Simulation summary

| Crystal | Symmetry | Case | Theory | Remark | Result |
|---|---|---|---|---|---|
| fluorine transfer from adsorbed CH3F to the Si-terminated (10-11) surface of hexagonal MoSi2 to form adsorbed CH3 | - | - | optB88-vdW//rev-vdW-DF2 | not checked against measurements | reaction energy (each species adsorbed separately) -2.13 eV |
| acid hydrolysis of the Si–Si bond in the silicon cluster model Si(OH)3-SiH3 by H3O⁺ in aqueous solution | - | 3 added explicit waters, c(etchant) = 1 mol/L, along the associative path | ωB97M-V/C-PCM//B3LYP-D4 | this method missed its lab check; probably too high, as the hydronium must stay beside the bond | Gibbs energy barrier at 25 °C (largest rise from the reactants or any minimum reached first) 158.2 kJ/mol; log10 of the Eyring rate per bond in s⁻¹ (25 °C, 1 mol/L of etchant) -14.9 |
| wurtzite GaN | P63mc | As on N's site next to As on N's site, in its lowest form at each charge | DD-r²SCAN | not checked against measurements | transition level above valence band (+1/0) 1.55 eV; pressure coefficient of the transition level's height above the valence band (+1/0) 8 meV/GPa; pressure coefficient of the transition level's depth below the conduction band (+1/0) 30 meV/GPa |
| Y–Sc co-doped polar o-phase Hf0.5Zr0.5O2 (Pca2_1) with Y on 3.12% and Sc on 3.12% of cation sites, compensated by vacancies on 1.56% of O sites | - | unstressed, disorder represented by a single Hf15Zr15YScO63 quasirandom cell | r²SCAN+rVV10 | - | mean static permittivity (at fixed strain) 22.6; static permittivity along the long axis a (at fixed strain) 19.8; static permittivity along b (at fixed strain) 23.9; static permittivity along the polar axis c (at fixed strain) 24.2 |
| interstitial oxygen in amorphous indium gallium oxide (In:Ga = 2:1) | - | site giving a peroxo group in the 0 state, bound through one O to two In at 2.15 and 2.15 Å and through the other to Ga at 1.93 Å and In at 2.30 Å, EF at the CB edge, μ_O taken from ½O2 | HSE06 | a learned potential made the glass; not checked against measurements, and a related check on crystals missed; a single hole may be bound too weakly; one site in one model | formation energy (charge -1) 1.22 eV |
| NiCl2 surface with (10-14) orientation | - | ligand transfer Cl* + HCOOH → HCOO* + HCl, which hands HCOO to a top Ni atom (originally bonded to 5 Cl), surface area of 1.44 nm² per cell | r²SCAN+rVV10 | - | Bader charge of the reacting Cl atom at the transition state -0.32 e; Bader charge of the reacting H atom at the transition state 0.38 e |
| SrRh2P2 | I4/mmm | r2SCAN structure | LAK | - | mean Fermi velocity 5.28 ×10⁵ m/s |
| amorphous phase of In-Ga-Zn-O with 2:1:1 cation stoichiometry | - | O atom (bonded to 1 In, 2 Ga and 1 Zn; 3.55 Å from the defect) at interstitial H (charge -1; as a hydroxyl; nearest metals In at 2.5 Å, Zn at 2.6 Å, Ga at 2.6 Å, In at 2.6 Å and In at 3.0 Å) | LAK on r²SCAN geometries | such values missed their lab check; a learned potential made the glass; it may ionize in a larger cell; metals trap two of the electrons, and in HSE06 such forms are almost never as stable as charge +1; includes a lasting rearrangement of the glass | quadrupole coupling C_Q of ¹⁷O 3.14 MHz |
| Si–O bond cleavage in SiF3-OSiH3 (a cluster model of SiO2) by HF2⁻ in aqueous solution | - | 3 added explicit waters, c(etchant) = 1 mol/L, along the associative path | ωB97M-V/SMD//B3LYP-D4 | this method missed its lab check; in ωB97M-V/SMD it lies below a neighboring minimum, so is no barrier from that side | Gibbs energy of the first transition state relative to the separated reactants (Si-F forms and H transfer, 25 °C) 16.4 kJ/mol; Gibbs energy of the third transition state relative to the separated reactants (H transfer, 25 °C) -41.9 kJ/mol |
| amorphous Ta2O5 surface bearing 4.7 OH groups per nm² | - | reaction O-H* + Hf(NMe2)4 → O-Hf(NMe2)3* + HNMe2 (Hf(NMe2)4 = tetrakis(dimethylamido)hafnium) at a full inhibitor layer of butanethiol (bound by BuSH + OH* → C4H9S* + H2O; 3.1 per nm²), A = 1.27 nm² per cell | optB88-vdW//r²SCAN+rVV10 | not checked against measurements; from a constrained structure, not a true saddle; one patch of a glass that a learned potential made; the slab has a lower form | transition-state energy (relative to the separated reactants) -0.86 eV; activation barrier (from the adsorbed state) 0.81 eV |
| MoO2Br2 + HI → MoO(OH)Br2I (addition, gas phase) | - | - | PBE0-D3(BJ)//ωB97X-D3(BJ) | not checked against measurements | reaction enthalpy at 298 K -4.9 kJ/mol |
| β-phase Si3N4(0001) covered by 6.0 OH and 6.0 NH per nm² | - | reaction N-H* + Hf(NO3)4 → N-Hf(NO3)3* + HNO3, A = 1.50 nm² per cell | ωB97M-V//r²SCAN+rVV10 | r2SCAN+rVV10 missed its lab check on barriers; includes a surface proton's move; other bonds change too; the slab has a lower form | activation barrier (from the adsorbed state) 2.62 eV |
| Ge-doped polar orthorhombic (Pca2_1) Hf0.5Zr0.5O2 with Ge on 6.25% of the cation sites and uncompensated vacancies on 3.12% of the O sites | - | zero stress, single Hf15Zr15Ge2O62 SQS cell, homogeneous polarization switching with polar and spacer layers interchanged | r²SCAN+rVV10 | this method missed its lab check; real films switch at far lower fields | intrinsic coercive field from the path's steepest slope (forward) 11.4 MV/cm; intrinsic coercive field from the path's steepest slope (backward) 6.4 MV/cm |
| AlCl on the bare copper (111) surface | - | molecular adsorbate, areal density 1.14 nm⁻² | RPBE | - | shortest bond from adsorbate Al to surface Cu 2.44 Å |
| pristine Ru(0001) | - | reaction C6H9* + H2O → hexyne + OH* at a full inhibitor layer of 3-hexyne (bound by hexyne → C6H9* + ½ H2; 3.2 per nm²), 10 Pa gas pressure, 1.57 nm² cell | transition-state theory on r²SCAN+rVV10 | this method missed its lab check on layers' densities and losses; a higher saddle may lie on the way | Arrhenius activation energy of the reaction from the adsorbed state (250 °C) 0.73 eV; log10 of the prefactor of the reaction from the adsorbed state in s⁻¹ (250 °C) 12.7; log10 of the rate constant of the reaction from the adsorbed state in s⁻¹ (250 °C) 5.7; log10 of the reverse rate constant in s⁻¹ (250 °C) 4.0; log10 of the reaction probability per collision (250 °C) -18.5 |
| gas-phase dissociative electron attachment e⁻ + PCl2(OSiMe3) → PCl(OSiMe3)⁻ + Cl | - | - | r²SCAN-D4//ωB97X-D3(BJ) | not checked against measurements | thermochemical threshold energy at 0 K 2.63 eV |